First-principles data

At the DFT (PBEsol) level, SrPd2In intermetallic (P6_3/mmc) (+1% uniaxial strain along [11-20], other dimensions held) (remark: without LO-TO splitting) shows a highest zone-center phonon of 187 cm⁻¹.
According to PET-OMat-S (machine-learned potential), Ba2Mg2P2O (P6_3/mmc) has an elastic constant C44 of 38.47 GPa, a Poisson's ratio (Hill average) of 0.272, a longitudinal speed of sound in a polycrystal of 4.814 km/s, a transverse speed of sound in a polycrystal of 2.693 km/s and an elastic Debye temperature of 308.2 K.
At the vdW-DF2 level, Zn2Cd3SSe4 (Imm2) (+1.5% biaxial strain in the (001) plane) shows a lowest optical phonon at the zone centre (negative if imaginary) of 34.36 cm⁻¹.
At the r2SCAN+D3(BJ) level, LuScTe2BrCl (Pmm2) (+3% biaxial strain in the (001) plane) shows a lowest optical phonon at the zone centre (negative if imaginary) of 52.51 cm⁻¹.
According to DFT (PBEsol), KLaCs2I6 (potassium lanthanum cesium iodide) (R3) has a lowest optical phonon at the zone centre (negative if imaginary) of 20.86 cm⁻¹, a mean electronic relative permittivity of 3.251, a long-wavelength refractive index (mean over directions) of 1.803 and a birefringence (extraordinary less ordinary index) of -0.005.
According to TM, Na2YCuI5Br (P1) (remark: doubtful: it includes the strain energy of another functional's geometry) has a formation energy of -1.32 eV per atom.
According to DFT (r2SCAN), Ta4WRe (P4/mmm) has a volume of 17.0 Å³ per atom.
At the DFT (PBEsol) level, BeZnSe2 (beryllium zinc selenide) (P-4m2) shows a static dielectric constant of 9.1.
At the DFT (r2SCAN) level, RbTaF6 (rubidium hexafluorotantalate) (Fm-3m) shows a static dielectric constant of 3.4.
At the PET-OMat-S (machine-learned potential) level, Ta3ZrW2C3 (tantalum zirconium tungsten carbide) (P3m1) shows a lowest optical phonon at the zone centre (negative if imaginary) of 45.09 cm⁻¹.
At the hybrid DFT (HSE06) level, Ag5Pt (Cmmm) (on the lattice of Rh5Pt) shows a computed band gap of 0.00 eV.
At the r2SCAN+D3(BJ) level, Ba4SiGeO8 (Pmn2_1) (at 8 GPa) shows a volume of 14.9 Å³ per atom.
At the DFT (PBEsol) level, CsYS2O8 (P-3m1) shows a static dielectric constant of 7.1.
At the PBEsol+U level, NaCu2PSe2S2 (Fmm2) shows a hole mass (harmonic mean over directions) of 0.670 m_e.
According to DFT (r2SCAN), CuHg2InSe4 (copper mercury indium selenide) (I-4) (+1% biaxial strain in the (001) plane, other dimensions held) has a mean distance to the nearest neighbour of 2.522 Å, a shortest distance from Hg to its first shell of neighbours of 2.707 Å and a longest distance from Hg to its first shell of neighbours of 2.708 Å.
According to N12, KCaBN2 (I-4m2) has a hole mass (harmonic mean over directions) of 3.701 m_e.
According to DFT (r2SCAN), Ti2CuAl3 intermetallic (R-3m) has a volume of 15.1 Å³ per atom.
According to hybrid DFT (HSE06), Sr2MoO5 (strontium molybdenum oxide) (C2) (at 6 GPa) has a computed band gap of 4.57 eV.
At the DFT (PBEsol) level, Sb6O8S (R-3) shows a formation energy of -1.18 eV per atom.
At the PET-MAD-S 1.6 (machine-learned potential) level, CaInSiH (P3m1) shows a shear modulus (Hill average) of 31.74 GPa, a Young's modulus (Hill average) of 78.97 GPa, an elastic constant C11 of 118.8 GPa, an elastic constant C12 of 43.46 GPa, an elastic constant C13 of 24.02 GPa and an elastic constant C33 of 67.23 GPa.
At the hybrid DFT (HSE06) level, Sc6Al2CN (Fm-3m) (+1.2% uniaxial strain along [111]) shows a density of states within about 0.2 eV of the Fermi level of 0.263 states/eV per atom.
According to DFT (PBEsol), brookite (titanium dioxide) has a computed smallest direct gap of 2.345 eV. In the lab, TiO2 (Pbca) shows a band gap of 3.0 eV (brookite).
According to hybrid DFT (HSE06), In2B3N5 (I-4m2) (at 2 GPa) has a volume of 8.9 Å³ per atom.
According to PET-OMat-S (machine-learned potential), Zr3TiBi2Sb2 (zirconium titanium bismuth antimonide) (P3m1) has an elastic constant C44 of 71.63 GPa, a Poisson's ratio (Hill average) of 0.312, a longitudinal speed of sound in a polycrystal of 3.971 km/s, a transverse speed of sound in a polycrystal of 2.077 km/s and an elastic Debye temperature of 235.7 K.